When the reaction P2* → 2 P* on Al-terminated RuAl(100) is calculated with rev-vdW-DF2, the P-P distance in the transition state (breaking bond) is 2.52 Å, the magnitude of the transition state's imaginary frequency (rigid slab) is 62 cm-1, the net Bader charge on the adsorbate in the transition state is -2.36 e and the zero-point correction to the forward barrier is -0.02 eV.
We ran rev-vdW-DF2 on P2* → 2 P* on Ni/Si-terminated NiSi(111) and found that its P-P distance in the transition state (breaking bond) is 3.05 Å, its magnitude of the transition state's imaginary frequency (rigid slab) is 74 cm-1, its net Bader charge on the adsorbate in the transition state is -1.42 e and its zero-point correction to the forward barrier is -0.01 eV.